Calculated properties

| crystal | symmetry | functional | remark | formation energy referenced to the Imm2 phases of Ir₃Co₄ and Rh₃Co₄ [meV/atom] |
|---|---|---|---|---|
| Co₈Ir₅Rh | No. 5 | HSE06 hybrid DFT | doubtful: it includes the strain energy of another functional's geometry | -6.185 |